Compound & Method & Work of separation [J/m²] & Shortest distance across [Å] & Interface dipole [eV] \\
\hline
MgSiN2(100)/TbAsO4(110) interface & r2SCAN+rVV10 & 1.86 & 1.59 & -0.97 \\